Computed values

crystal & system & method & remark & result \\
\hline
formation of C$_2$H$_6$* and Zn* from Zn(C$_2$H$_5$)* and H* on Ru(0001) & - & rev-vdW-DF2 & this method puts whole depositions too far uphill & energy of reaction with all species adsorbed separately -0.11 eV \\
bare tungsten(110) & reaction Mo(NtBu)2(NMe2)2 → Mo(NtBu)2(NMe2)* + NMe2* (Mo(NtBu)2(NMe2)2 = bis(tert-butylimido)bis(dimethylamido)molybdenum) at a full inhibitor layer of (dimethylamino)trimethylsilane (bound by SiMe3(NMe2) → SiC5H14N* + ½ H2; 2.0 per nm²), supercell area of 1.48 nm² & optB88-vdW//r2SCAN+rVV10 & not checked against measurements; a product has no bond to the surface, and might desorb; the inhibitors move aside, over an unknown barrier & reaction energy to the adsorbed products, relative to the separated reactants -0.01 eV \\
a-Al$_2$O$_3$ with an OH site density of 7.2 sites/nm² & reaction [C6H4N3]* + MoO2Cl2 → Cl* + [C6H4N3]MoO2Cl at a full inhibitor layer of benzotriazole (bound by benzotriazole + OH* → C6H4N3* + H2O; 3.6 per nm²), less one molecule per cell,, supercell area of 1.11 nm² & HSE06-D3(BJ)//r2SCAN+rVV10 & not checked against measurements; one patch of a glass that a learned potential made; the slab has a lower form & reaction energy to the adsorbed products, relative to the separated reactants -0.23 eV; reaction energy including product desorption, relative to the separated reactants 0.82 eV \\
bromine-passivated silicon (111) surface & reaction H2(g) + Br* → H* + HBr(g) (exchange with a surface group; the two bonds swap partners) at a surface Si atom, surface supercell of 1.15 nm² & HSE06-D3(BJ)//r2SCAN+rVV10 with a ωB97M-V cluster correction & not checked against measurements & E$_{rxn}$ (separated products vs. separated reactants) 0.75 eV; energy of the adsorbed products relative to the separated reactants, before desorption 0.48 eV; energy needed to release the adsorbed product into the gas phase 0.26 eV \\
splitting of chemisorbed CH$_2$CHC into adsorbed CHCHC and a hydrogen adatom on Al-terminated RuAl(100) & - & rev-vdW-DF2 & not checked against measurements & energy of reaction with all species adsorbed separately 0.40 eV \\
the reaction NH* → H* + N* on Mo(110) & - & rev-vdW-DF2 & not checked against measurements & energy of reaction with all species adsorbed separately -0.20 eV \\
splitting of chemisorbed SiH$_3$Br into adsorbed SiH$_3$ and a bromine adatom on Si-terminated TaSi$_2$(10$\bar{1}$2) & - & optB88-vdW//rev-vdW-DF2 & not checked against measurements & energy of reaction with all species adsorbed separately -1.14 eV \\
the reaction CHCCH* → CHC* + CH* on Ir(111) & - & RPBE//rev-vdW-DF2 & not checked against measurements & energy of reaction with all species adsorbed separately -0.09 eV \\
breakup of surface-bound CH$_3$OH into adsorbed CH$_3$ and OH fragments on the (111) face of rhodium already carrying 9.9 CO per square nanometer & A = 1.01 nm² & RPBE//rev-vdW-DF2 & not checked against measurements & energy of reaction with all species adsorbed separately 1.02 eV \\
dehydrated surface of amorphous SiO$_2$ bearing strained, exposed Si centers and 1.4 free OH groups per square nanometer & reaction SiCl4 → SiCl3* + Cl*, supercell area of 1.45 nm² & HSE06-D3(BJ)//r2SCAN+rVV10 & not checked against measurements; one patch of a glass that a learned potential made; the slab has a lower form & reaction energy to the adsorbed products, relative to the separated reactants -3.54 eV \\
the reaction SiI3* → SiI2* + I* on Si-terminated TiSi(210) (axes b < c < a) & - & RPBE//rev-vdW-DF2 & not checked against measurements; an adsorbate has partly split; a bond is so stretched that an adsorbate may be little more than its pieces & energy of reaction with all species adsorbed separately -0.22 eV \\
AlH$_2$I* → AlH$_2$* + I* on Cu(111) & - & rev-vdW-DF2 & this method puts whole depositions too far uphill & energy of reaction with all species adsorbed separately 0.05 eV \\
Al(iPr-amd)(C$_2$H$_5$)* → Al(C$_2$H$_5$)* + iPr-amd* on Al/Co-terminated CoAl(110) & iPr-amd: N,N'-diisopropylacetamidinate & optB88-vdW//rev-vdW-DF2 & this method puts whole depositions too far uphill & energy of reaction with all species adsorbed separately 0.09 eV \\
a-HfO$_2$ with an OH site density of 6.7 sites/nm² & reaction O-[C3H9Si]* + HfCp2Me2 → O-Hf(C5H5)2Me* + [C3H9Si]Me (HfCp2Me2 = bis(cyclopentadienyl)dimethylhafnium) at a full inhibitor layer of (dimethylamino)trimethylsilane (bound by SiMe3(NMe2) + H* → SiC3H9* + C2H7N; 2.5 per nm²), less one molecule per cell,, supercell area of 1.19 nm² & rev-vdW-DF2//r2SCAN+rVV10 & not checked against measurements; one patch of a glass that a learned potential made & reaction energy to the adsorbed products, relative to the separated reactants 0.31 eV; reaction energy including product desorption, relative to the separated reactants -0.93 eV \\
(0001)-oriented 4H-SiC whose topmost Si atoms each carry one chemisorbed H & reaction RuO4 → RuO3(H)* + O(H)* (in which its Ru-O bond parts, with what it took from the surface in brackets), supercell area of 0.98 nm² & HSE06-D3(BJ)//r2SCAN+rVV10 with a ωB97M-V cluster correction & not checked against measurements; a structure isn't fully relaxed; on the hexagonally stacked one of this polytype's two terraces & reaction energy to the adsorbed products, relative to the separated reactants -7.24 eV \\
AlN(10$\bar{1}$0) terminated by Al–NH$_2$ and N–H groups (one per surface Al and N, respectively) & reaction N-AlMe(OiPr)* + N → N-AlMe(OCMe2)* + NH (hydrogen abstraction by a radical; following N-H* + AlMe2(OiPr) → N-AlMe(OiPr)* + CH4; the grafted Al is bonded to one N and one NH2 of the surface), simulation cell of area 0.93 nm² & r2SCAN+rVV10 & not checked against measurements & energy of reaction ΔE$_r$ (reactants and products both separated) 0.36 eV; reaction energy ΔE$_r$ before product desorption, referenced to the separated reactants 0.08 eV; energy change on desorption of the product molecule (adsorbed → gas) 0.28 eV \\
splitting of chemisorbed SiI$_3$CH$_2$CHCH$_2$ into adsorbed SiI$_2$CH$_2$CHCH$_2$ and an iodine adatom on Si-terminated CoSi$_2$(111) & - & optB88-vdW//rev-vdW-DF2 & not checked against measurements & energy of reaction with all species adsorbed separately -1.35 eV \\
bare GaN(10-10) & etch step HBr(g) → Br (on 1 Ga) + H (on 1 N) (HBr splitting its H-Br bond, starting over Ga and N), 0.99 nm² cell & HSE06-D3(BJ)//r2SCAN+rVV10 & not checked against measurements & reaction energy from separated reactants to product -3.42 eV \\
the reaction HCN* → CN* + H* on Al/Ni-terminated NiAl(110) & - & RPBE//rev-vdW-DF2 & not checked against measurements & energy of reaction with all species adsorbed separately 0.01 eV \\
splitting of surface-bound SiH$_2$F into surface-bound SiH$_2$ and one fluorine adatom on the molybdenum/silicon-terminated (110) face of tetragonal MoSi$_2$ & - & optB88-vdW//rev-vdW-DF2 & not checked against measurements & energy of reaction with all species adsorbed separately 0.15 eV \\
dissociation step *Ir(PF$_3$)$_2$ → *Ir(PF$_3$) + *PF$_3$ on the (110) facet of IrAl terminated by both Al and Ir & - & RPBE//rev-vdW-DF2 & this method puts whole depositions too far uphill & energy of reaction with all species adsorbed separately 0.06 eV \\
C$_2$H$_5$* → C$_2$H$_4$* + H* on Ni(111) & - & r2SCAN+rVV10//rev-vdW-DF2 & not checked against measurements & energy of reaction with all species adsorbed separately -0.33 eV \\
splitting of chemisorbed SiH$_2$I into adsorbed SiH$_2$ and an iodine adatom on Si-terminated Mo$_3$Si(110) & - & optB88-vdW//rev-vdW-DF2 & not checked against measurements & energy of reaction with all species adsorbed separately -0.33 eV \\
the reaction Ti(HN(CH3)2)(N(CH3)2)2Cp(NH)* → Ti(N(CH3)2)2Cp(NH)* + HN(CH3)2* on N/Ti-terminated TiN(100) & - & r2SCAN+rVV10//rev-vdW-DF2 & this method puts whole depositions too far uphill & energy of reaction with all species adsorbed separately -0.57 eV \\